{"formula": "Cd5HgSSe5", "sg": "R3", "xc": "DFT (r2SCAN)", "harmonic average of the effective mass of holes over crystal directions [m_0]": 0.233}
{"formula": "BaSrLaTaO6", "sg": "Cm", "xc": "DFT (PBEsol)", "remark": "doubtful", "harmonic average of the effective mass of holes over crystal directions [m_0]": 3.203}
{"formula": "BeMnS2", "sg": "I-42d, tetragonal", "xc": "DFT-LDA", "harmonic average of the effective mass of holes over crystal directions [m_0]": 1.233, "maximum local spin moment [μB]": 3.574}
{"formula": "β-acetonitrile (C2H3N)", "sg": "Cmc21, orthorhombic", "case": "pressure: 3 GPa", "xc": "r²SCAN+D3(BJ)", "harmonic average of the effective mass of holes over crystal directions [m_0]": 1.379}
{"formula": "Kr", "sg": "Fm-3m", "case": "at 1 GPa", "xc": "MS0", "harmonic average of the effective mass of holes over crystal directions [m_0]": 1.858}
{"formula": "K5AgO2Se", "sg": "P4/mmm", "case": "on the lattice of K5AgO2Po", "xc": "AK13", "remark": "doubtful", "harmonic average of the effective mass of holes over crystal directions [m_0]": 4.031}
{"formula": "MnSO4", "sg": "Cmcm", "case": "+1.5% shear strain between [010] and [100]", "experiment": "unstrained MnSO4 (orthorhombic, Cmcm): ordered moment 4.8 μB (for Mn, 4.2 K)", "xc": "DFT (PBEsol)", "harmonic average of the effective mass of holes over crystal directions [m_0]": 1.236, "maximum local spin moment [μB]": 4.520, "E(ε) − E(0) [meV per atom]": 0.252, "shear component of the stress tensor [GPa]": 0.450}
{"formula": "RaBi2O6", "sg": "P-31m, trigonal", "case": "fixed RaSb2O6 cell", "xc": "LAK", "harmonic average of the effective mass of holes over crystal directions [m_0]": 2.065}